According to DFT-PBE, elpasolite K2NaYF6 has a density of 2.87 g/cm³, an energy above competing phases of 28 meV/atom and a cohesive energy of 4.70 eV/atom.
According to HSE06 with spin-orbit coupling, Ag1 As1 Sr1 in P6_3/mmc has a calculated band gap of 0.42 eV.
According to DFT (r2SCAN), NaPt2Au3 in P6/mmm has a density of 14.25 g/cm³, a cohesive energy of 3.86 eV/atom and a states at Fermi level of 0.56 per eV per atom.
According to r²SCAN+D4, Cl1 Rh1 S1 in P-3m1 has a formation energy of -0.79 eV per atom.
At the r²SCAN+U level, Ba2 O6 U1 Y1 in Fm-3m shows a net magnetic moment of 0.00 μB per atom.
According to DFT-PBE, MgTe in P42/mnm has a net magnetic moment of 0.00 μB per atom.
According to r²SCAN+rVV10, Au3 Br4 Rb1 in C2/m has a density of 6.89 g/cm³ and a cohesive energy of 2.79 eV/atom.
At the hybrid DFT (HSE06) level, Cu3 Sb4 Sc3 in I-43d shows a calculated band gap of 0.57 eV.
At the DFT (r2SCAN) level, KSiB2 in I4/mmm shows a formation energy of -0.04 eV per atom.
According to r²SCAN+rVV10, I1 Mo1 Nb1 Te3 in P3m1 has a density of 7.23 g/cm³, an energy above competing phases of 42 meV/atom and a cohesive energy of 4.05 eV/atom.
At the r²SCAN+rVV10 level, Cs3 Sb7 in R3m shows a net magnetic moment of 0.00 μB per atom.
At the DFT (r2SCAN) level, As4 La2 Zn1 in P-4m2 shows a volume of 24.0 Å³ per atom.